Calculated properties

Ir₆NbW (space group P-6m2) (1/1 SL) was studied in MACE-MPA-0 (machine-learned potential), where its ΘD (elastic) equals 417.9 K.